Calculated properties

r²SCAN predicts that a neutral lead monovacancy in potassium lithium lead oxide K7LiPb8O12 (R3) (Pb-rich conditions) has a formation energy of 2.65 eV.
r²SCAN gives a neutral nickel monovacancy in Li3Hf9Ni3Pd5PtAl3Sn6 (Cm) (Ni-rich conditions) a formation energy of 2.69 eV.
r²SCAN predicts that a neutral aluminum monovacancy in zirconium aluminum nitride Zr6Al4N3 (Cmcm) (Al-rich conditions) has a formation energy of 0.06 eV.
r²SCAN gives a neutral Te vacancy in Na2Mo3Te4 (P-1) (Te-rich) a formation energy of 2.48 eV.
r²SCAN gives a neutral zinc monovacancy in cesium zinc sulfide Cs2Zn3S4 (Ibam) (Zn-rich conditions) a formation energy of 3.55 eV.
r2SCAN+U gives a neutral Si vacancy in CaVSi2O6 (C2/c) (Si-rich) a formation energy of 4.32 eV.
r²SCAN predicts that a neutral iron monovacancy in iron aluminum silicide Fe3AlSi2 (P4/mmm) (Fe-rich conditions) has a formation energy of 1.17 eV.
r²SCAN predicts that a neutral nitrogen monovacancy in TiSi2N4 (P6_3/mmc) (N-rich conditions) has a formation energy of 1.90 eV.
r²SCAN gives a neutral nickel monovacancy in intermetallic Hf3NiPt2 (Cmcm) (Ni-rich conditions) a formation energy of 2.22 eV.
r²SCAN gives a neutral scandium monovacancy in intermetallic ScZn (Pm-3m) (Sc-rich conditions) a formation energy of 0.50 eV.
r²SCAN gives a neutral Ni vacancy in Ni2Pd4GaSi5 (Pmc21) (Ni-rich) a formation energy of 1.85 eV.
r2SCAN+rVV10 gives a neutral Se vacancy in Li8Cd2As2Se3 (R-3m) (Se-rich) a formation energy of 5.03 eV.
r²SCAN predicts that a neutral tungsten monovacancy in beryllium tungsten oxide BeWO4 (F-43m) (W-rich conditions) has a formation energy of 13.87 eV.
r²SCAN predicts that a neutral nickel monovacancy in intermetallic Mo2NiRu (I4/mmm) (Ni-rich conditions) has a formation energy of 2.96 eV.
r²SCAN predicts that a neutral nitrogen monovacancy in lithium hafnium nitride LiHf2N3 (C2/m) (N-rich conditions) has a formation energy of 3.13 eV.
r2SCAN+rVV10 predicts that a neutral Te vacancy in MoTe6O6F30 (P-1) (Te-rich) has a formation energy of 11.96 eV.
r²SCAN gives a neutral oxygen monovacancy in body-centered cubic Ag3PO4 (O-rich conditions) a formation energy of 3.29 eV.
r²SCAN predicts that a neutral nitrogen monovacancy in lithium molybdenum nitride LiMo2N3 (P6_322) (N-rich conditions) has a formation energy of 3.17 eV.
r²SCAN predicts that a neutral nitrogen monovacancy in Be7C2N2 (Pmma) (N-rich conditions) has a formation energy of 5.26 eV.
r²SCAN gives a neutral oxygen monovacancy in titanium vanadium oxide Ti3VO6 (R-3) (O-rich conditions) a formation energy of 6.19 eV.
r2SCAN+rVV10 gives a neutral zinc monovacancy in cesium zinc indium selenide Cs7Zn12InSe16 (P1) (Zn-rich conditions) a formation energy of 0.33 eV.
r²SCAN gives a neutral aluminum monovacancy in scandium aluminum nitride Sc4AlN3 (P6_3/mmc) (Al-rich conditions) a formation energy of 2.08 eV.
r2SCAN+rVV10 gives a neutral bismuth monovacancy in Bi8As8O23 (P1) (Bi-rich conditions) a formation energy of 1.88 eV.
r²SCAN predicts that a neutral cadmium monovacancy in beta-CdP2 (P4_32_12) (Cd-rich conditions) has a formation energy of 3.01 eV.
r²SCAN predicts that a neutral N vacancy in Hf11Nb5N16 (P-6m2) (N-rich) has a formation energy of 1.46 eV.
r²SCAN gives a neutral germanium monovacancy in Ca2Ge7O16 (P-4b2) (Ge-rich conditions) a formation energy of 7.80 eV.
r²SCAN gives a neutral Zn vacancy in TlAg2Zn2(AsO4)3 (I41/acd) (Zn-rich) a formation energy of 4.52 eV.
r²SCAN gives a neutral B vacancy in Eu3(BO3)2 (C2/c) (B-rich) a formation energy of 0.76 eV.
r2SCAN+rVV10 gives a neutral selenium monovacancy in Ca6Ga2As2Se5 (R3m) (Se-rich conditions) a formation energy of 5.08 eV.
r²SCAN predicts that a neutral nickel monovacancy in intermetallic W2NiRu (P4/mmm) (Ni-rich conditions) has a formation energy of 3.19 eV.
r2SCAN+rVV10 gives a neutral Bi vacancy in Bi2SiO4 (Ccce) (Bi-rich) a formation energy of 1.38 eV.
r2SCAN+U gives a neutral Ni vacancy in Nd2NiO4 (P42/ncm) (Ni-rich) a formation energy of 2.67 eV.